DFT results

When tetragonal TaRu$_{8}$ (space group I4/mmm) is calculated with r2SCAN meta-GGA, the D(E) averaged from about 0.2 eV below to about 0.2 eV above E$_{F}$ is 1.058 states/eV per atom. We ran r²SCAN+SOC on Co5Pd (space group P-3m1) and found that its D(E) averaged from about 0.2 eV below to about 0.2 eV above E$_{F}$ is 0.778 states/eV per atom, its maximum spin magnetic moment on a single atom is 1.938 Bohr magnetons and its highest atom-resolved orbital moment m$_{L}$ in absolute value is 0.078 Bohr magnetons. When tetragonal SrMg$_{2}$Hg$_{2}$ (space group I4/mmm) is calculated with HISS, the D(E) averaged from about 0.2 eV below to about 0.2 eV above E$_{F}$ is 0.481 states/eV per atom, the elastic constant C$_{11}$ is 30.08 GPa, the elastic constant C$_{12}$ is 44.13 GPa, the elastic constant C$_{13}$ is 34.37 GPa, the elastic constant C$_{33}$ is 61.23 GPa and the elastic constant C$_{44}$ is 24.53 GPa. We ran rev-vdW-DF2 on monoclinic RePtS$_{2}$Se$_{2}$ (space group Cm) and found that its D(E) averaged from about 0.2 eV below to about 0.2 eV above E$_{F}$ is 0.658 states/eV per atom. We ran MS-B86bl on tetragonal Pt$_{3}$Ni (space group P4/mmm) (-0.8% uniaxial strain parallel to [001]) and found that its D(E) averaged from about 0.2 eV below to about 0.2 eV above E$_{F}$ is 0.962 states/eV per atom, its mean magnitude of the group velocity on the Fermi surface is 4.326 10⁵ m/s, its electron spin polarization in an energy window around E$_{F}$ is -3.64 %, its maximum spin magnetic moment on a single atom is 1.021 Bohr magnetons, its strain energy E$_{s}$ is 0.652 meV/atom and its applied uniaxial stress (σ > 0 for tension) is -1.694 GPa. When tetragonal Ti$_{2}$NiCd$_{5}$ (space group I4/mmm) is calculated with r²SCAN-L, the D(E) averaged from about 0.2 eV below to about 0.2 eV above E$_{F}$ is 0.785 states/eV per atom. When orthorhombic Sc$_{4}$Bi$_{3}$Se (space group Cmmm) (under an applied pressure of 3 GPa) is calculated with mBEEF, the D(E) averaged from about 0.2 eV below to about 0.2 eV above E$_{F}$ is 0.344 states/eV per atom. We ran r2SCAN meta-GGA on orthorhombic Mg$_{2}$Au$_{2}$Ga (space group Immm) and found that its D(E) averaged from about 0.2 eV below to about 0.2 eV above E$_{F}$ is 0.259 states/eV per atom. When tetragonal Ga$_{3}$BiTe$_{2}$ (space group I4/mmm) is calculated with vdW-DF3-opt1, the D(E) averaged from about 0.2 eV below to about 0.2 eV above E$_{F}$ is 0.375 states/eV per atom. When orthorhombic La$_{2}$YBiTe$_{2}$ (space group Imm2) is calculated with DFT-LDA, the D(E) averaged from about 0.2 eV below to about 0.2 eV above E$_{F}$ is 0.514 states/eV per atom. We ran r2SCAN meta-GGA on Hf3Zr3VBi2 (space group P-62m) and found that its D(E) averaged from about 0.2 eV below to about 0.2 eV above E$_{F}$ is 0.792 states/eV per atom. We ran GGA-PBEsol on orthorhombic PtNiAg$_{2}$Al$_{6}$ (space group Amm2) and found that its D(E) averaged from about 0.2 eV below to about 0.2 eV above E$_{F}$ is 0.235 states/eV per atom. We ran HSE06 hybrid DFT on orthorhombic TiTaCu$_{5}$Pt (space group Pmm2) ((001) in-plane biaxial strain of -3.6%) and found that its D(E) averaged from about 0.2 eV below to about 0.2 eV above E$_{F}$ is 0.499 states/eV per atom. When tetragonal PbGe$_{3}$ (space group P-4m2) ((110) in-plane biaxial strain of -1%) is calculated with WC, the D(E) averaged from about 0.2 eV below to about 0.2 eV above E$_{F}$ is 0.113 states/eV per atom. We ran HSE06 hybrid DFT on trigonal ordered Hf$_{0.5}$Ti$_{2.5}$C$_{2}$ (space group P3m1) and found that its D(E) averaged from about 0.2 eV below to about 0.2 eV above E$_{F}$ is 0.214 states/eV per atom. When monoclinic RuPd$_{3}$Ge$_{4}$ (space group Pm) ((001) in-plane biaxial strain of +1%) is calculated with DFT-LDA, the D(E) averaged from about 0.2 eV below to about 0.2 eV above E$_{F}$ is 0.390 states/eV per atom.